formula, symmetry, system, theory, result
MoN₂Zr, P-6m2, -, PET-MAD-S 1.6 (machine-learned potential), isotropic shear modulus μ (Hill approximation) 145.2 GPa; E_VRH 364.1 GPa; elastic stiffness coefficient c11 439.3 GPa; elastic stiffness coefficient c12 180.4 GPa; elastic stiffness coefficient c13 121.0 GPa; elastic stiffness coefficient c33 499.9 GPa
CoGe₂La₂Mn, P-4m2, -, SevenNet-l3i5 (machine-learned potential), isotropic shear modulus μ (Hill approximation) 17.91 GPa; E_VRH 49.13 GPa; elastic stiffness coefficient c11 103.1 GPa; elastic stiffness coefficient c12 38.55 GPa; elastic stiffness coefficient c13 49.99 GPa; elastic stiffness coefficient c33 90.31 GPa
Cd₂Hg₂S₂SeTe, Pm, "SL with (m, n) = (1, 1)", PET-MAD-S 1.6 (machine-learned potential), isotropic shear modulus μ (Hill approximation) 13.53 GPa; E_VRH 37.13 GPa; Poisson's ratio (Voigt–Reuss–Hill average) 0.372; polycrystalline longitudinal sound velocity 3.213 km s⁻¹; aggregate shear-wave velocity VS 1.450 km s⁻¹; θD from the mean sound velocity 158.6 K
MnNiO₆Y₂, P-3m1, "SL with (m, n) = (2, 2)", PET-OMat-S (machine-learned potential), isotropic shear modulus μ (Hill approximation) 64.04 GPa; E_VRH 167.5 GPa; Poisson's ratio (Voigt–Reuss–Hill average) 0.307; polycrystalline longitudinal sound velocity 6.743 km s⁻¹; aggregate shear-wave velocity VS 3.555 km s⁻¹; θD from the mean sound velocity 507.2 K
GeHg₂O₆Pb, R-3, "SL with (m, n) = (1, 1)", MACE-MPA-0 (machine-learned potential), isotropic shear modulus μ (Hill approximation) 57.60 GPa; E_VRH 152.2 GPa; highest zone-center phonon frequency of the computed cell 578.2 cm^-1; Poisson's ratio (Voigt–Reuss–Hill average) 0.322; polycrystalline longitudinal sound velocity 4.690 km s⁻¹; aggregate shear-wave velocity VS 2.405 km s⁻¹
PdSi₂Zr, Pmn2₁, -, PET-OMAD-S (machine-learned potential), isotropic shear modulus μ (Hill approximation) 56.72 GPa; E_VRH 151.2 GPa; highest zone-center phonon frequency of the computed cell 367.9 cm^-1
As₂Nb₃P₄Ta₃, Imm2, "SL with (m, n) = (1, 1)", SevenNet-0 (machine-learned potential), isotropic shear modulus μ (Hill approximation) 61.20 GPa; E_VRH 164.0 GPa; highest zone-center phonon frequency of the computed cell 337.0 cm^-1; Poisson's ratio (Voigt–Reuss–Hill average) 0.340; polycrystalline longitudinal sound velocity 5.287 km s⁻¹; aggregate shear-wave velocity VS 2.603 km s⁻¹
Cd4MgZnN4, P4/nmm, 2 + 2 superlattice, SevenNet-l3i5 (machine-learned potential), isotropic shear modulus μ (Hill approximation) 24.93 GPa; E_VRH 68.06 GPa